Formula & Space group & Method & Remark & Result \\
\hline
Pt4Sc5Si & P4/mmm, No. 123 & AM05 & doubtful: it includes the strain energy of another functional's geometry & formation energy -1.04 eV/atom \\
Mo2Nb2TaW6 & Cm, No. 8 & r²SCAN & - & minimum distance from Mo to its nearest neighbors 2.732 Å; longest center-to-vertex distance in the Mo coordination polyhedron 2.793 Å \\